## Sm3WO6Cl3 (P63/m), (10-10) surface
r2SCAN+rVV10 results
surface energy: 0.71 J/m2

## (01-12) rhombohedral F6HgNi surface (R-3), spin polarization neglected
r2SCAN+U results
surface energy: 0.30 J/m2